Computed values

Formula & Space group & System & Method & Remark & Result \\
\hline
Os & P63/mmc & free-standing 0.44 nm diameter [2-1-10] nanowire, 3 atoms per repeat & PBEsol on rescaled r2SCAN geometries & - & density of states at the Fermi level 0.695 states/(eV atom) \\
process IrF(CO)(g) + e⁻ → Ir(CO)(g) + F⁺(g) + 2e⁻ & - & - & PBE0-D3(BJ)//ωB97X-D3(BJ) & not checked against measurements & thermochemical threshold at 0 K 21.61 eV \\
tetragonal (P42/nmc) ZrO2 with Ge on 6.25% of the cation sites and uncompensated vacancies on 3.12% of the O sites & - & stress-free, one quasi-random Zr30Ge2O62 cell & PBEsol & the same calculation in r2SCAN+rVV10 missed its lab check & energy relative to the polar o-phase (Pca2_1) -12.7 meV per formula unit \\
reaction Ru(EtCp)2* → Ru(EtCp)* + (EtCp)* on Ru(0001) precovered with 0.6 (EtCp) per nm² & - & 1.59 nm² cell & r2SCAN+rVV10//rev-vdW-DF2 & the same calculation in rev-vdW-DF2 missed its lab check on clean surfaces' barriers; any barrier to entering the layer is left out; DFT didn't follow the whole path & saddle-point energy with respect to the gaseous reactant -0.22 eV \\
α-cristobalite SiO2(101) with 4.9 single silanols per nm² & - & etch step (*O)3SiBr + H2O(g) → (*O)3Si(OH) + HBr(g) (H2O replacing Br), 1.63 nm² cell & r2SCAN+rVV10 & not checked against measurements & binding energy of the reactant to the surface (negative if bound) -0.65 eV; reaction energy from separated reactants to separated products -0.27 eV; final-state energy relative to the separated reactants (products still adsorbed) -0.68 eV; desorption energy E$_{des}$ of the volatile product 0.41 eV \\
ZnO & - & point defect N$_{i}$, charge +3, atom: Zn with 4 O at 1.84 to 2.16 Å and 1 Zn at 2.75 Å, 2.6 Å from the defect & r2SCAN ΔSCF & such values missed their lab check, which had only other elements; metastable, as the same atoms form a lower defect & Zn 2p BE shift vs. pristine crystal 2.37 eV; initial-state contribution to the Zn 2p core-level shift relative to the perfect crystal 2.64 eV; screening contribution to the Zn 2p binding-energy shift with respect to the pristine crystal -0.27 eV \\
stack of monoclinic HfO2(001) between TaC(001) electrodes & - & interface 2 & r²SCAN & one small model of the interface; the same calculation in HSE06 failed its lab check on electron barriers & Φ$_{B}$,p at the metal/oxide interface 3.90 eV \\
Langmuir–Hinshelwood step SiI(a) + H(a) → HI(a) + Si(a) on the Si-terminated (011) face of IrSi (cell edges ordered b < a < c) & - & - & optB88-vdW//rev-vdW-DF2 & not checked against measurements; an adsorbate has partly split & reaction energy at infinite separation of the adsorbed species 1.19 eV \\
BrF3 adsorbed on hydroxylated α-Al2O3(0001), with 15.3 bridging OH per nm² & - & coverage 0.73 per nm², intact & RPBE-D3//r2SCAN+rVV10 & not checked against measurements & ΔE$_{ads}$ (negative means binding) -1.44 eV \\
non-crystalline InGaZnO$_{4}$ & - & O atom (bonded to 3 Ga and 1 Zn; 3.26 Å from the defect) at an O vacancy (charge 0; the missing O was bonded to 2 In, 1 Ga and 1 Zn; nearest metals In at 2.0 Å, In at 2.1 Å, Ga at 2.4 Å, Zn at 2.4 Å and In at 3.2 Å) & HSE06 on r2SCAN geometries & such values missed their lab check; a learned potential made the glass & ¹⁷O quadrupolar coupling constant C_Q 3.52 MHz \\
initially bare W(110), after adsorbing 1.2 F per nm² & - & 0.85 nm² cell & r2SCAN+rVV10 & from a provisional projection & ⟨ICOHP⟩ of F–W bonds, added F bound to 2 W -2.87 eV; average F–W ICOBI of added F atoms coordinated to 2 W 0.30 \\
gaseous GeFI2⁺ & - & singlet, cation of: fluorodiiodogermyl radical & ωB97X-D3(BJ) & - & stockholder (Hirshfeld) charge on Ge 0.58 e; stockholder (Hirshfeld) charge on F -0.15 e; q$_{Hirshfeld}$ per I atom 0.28 e \\